SF4 on an initially clean (100) surface of TiN, coverage 0.86 per nm², reacted: split into SF (on Ti) and 3 × F (on Ti), 3 S-F bonds opened by r2SCAN+rVV10 → shortest S_ads–Ti_surf bond distance 2.46 Å, shortest F_ads–Ti_surf bond distance 1.78 Å
atomic S adsorbed on hydroxylated anatase TiO2(001), with 4.7 terminal OH per nm², 0.78/nm² coverage by r2SCAN+rVV10 (remark: the real surface's reconstruction is left out) → shortest S_ads–Ti_surf bond distance 2.32 Å, shortest S_ads–O_surf bond distance 1.70 Å